crystal & space group & system & theory & remark & result & experiment \\
\hline
BiI$_2$SbSe$_2$ & Pmc2$_1$, orthorhombic & ultrathin sheet, thickness of 2 layers & HSE06@PBE & - & calculated E$_g$^dir 2.103 eV & - \\
ZnInAlO4 & Imma & Cd substituting for In, 1 in 4 & GGA-PBEsol & - & total spin magnetic moment of the cell 1 μB; maximum local spin moment 0.133 μB & - \\
CuNi7 & Fm-3m & Zn substituting for Ni (next to 12 Ni), 1 in 28 & GGA-PBEsol & doubtful & total spin magnetic moment of the cell 13.23 μB & - \\
wurtzite zinc oxide & P6$_3$mc, hexagonal & - & HSE06@PBE & - & calculated E$_g$^dir 2.578 eV & band gap = 3.35 eV (300 K) \\
In3GaSe4 & P3m1 & neutral H interstitial, 32-atom cell, from the pure elements & PBE+D4 & doubtful: it includes the strain energy of another functional's geometry & ΔE$_f$ 1.36 eV & - \\
GaInSSe & R3m, rhombohedral & ultrathin sheet, thickness of 3 layers & r²SCAN & doubtful & CBM depth below vacuum 3.92 eV & - \\
(001) lithium niobate surface & C2/c, monoclinic & slab thickness = 9.8 Å & r²SCAN & - & CBM depth below vacuum 3.27 eV & LiNbO3 (R3c): electron affinity = 1.5 eV \\
Si5C2Ge3 & Cm & neutral Si vacancy (site 4 of 5), 30-atom cell & r²SCAN & doubtful: a label or description may not fit the structure that was computed & average outward breathing displacement of the defect's nearest neighbours 0.119 Å & - \\